Simulation summary

CaSnTe2 [P4/mmm] was studied in r2SCAN+SOC (remark: doubtful: it includes the strain energy of another functional's geometry), where its enthalpy of formation equals -1.08 eV/atom. TiCrSi₃C₅ [#156] (-1% biaxial strain in the (0001) plane) was studied in LDA, where its largest atomic spin magnetic moment equals 1.759 μB, its ΔE vs. the undeformed cell equals 3.171 meV atom⁻¹ and its ⟨σ∥⟩ (tension positive) equals -4.677 GPa. PtMg₂ [#140] was studied in TPSS, where its atomic volume equals 19.0 A^3/atom. γ′-Co₃Ti was studied in PBEsol, where its electronic density of states near the Fermi level (within about 0.2 eV) equals 1.331 states/eV per atom, its mean Fermi speed equals 2.302 10⁵ m/s, its spin polarization near the Fermi level equals -42.51 % and its largest atomic spin magnetic moment equals 0.948 μB. Within SevenNet-l3i5 (machine-learned potential), InLaPt2Al2 [P-3m1] is found to have an enthalpy of formation of -0.87 eV/atom. ordered Ba₀.₅Sr₀.₅Au₂AgZn₂ [#12] (at 1.5 GPa) was studied in vdW-DF-cx, where its calculated energy band gap equals 0.00 eV. InTi₂C [#194] was studied in PBEsol (remark: without LO-TO splitting), where its ω_max(Γ) equals 650 cm-1. Within PBEsol, ordered In₀.₄Al₀.₆As₀.₂P₀.₈ [#160] is found to have a calculated energy band gap of 1.21 eV.